Simulation summary

## substitutional P on the Ni site at the Σ5(310)[001] symmetric tilt grain boundary of CsCl-type NiAl, with 1.29 solute atoms per square nanometre
PBEsol results
remark: not checked against measurements
segregation energy from the same sort of site in bulk NiAl (negative if bound) (most stable site): -1.93 eV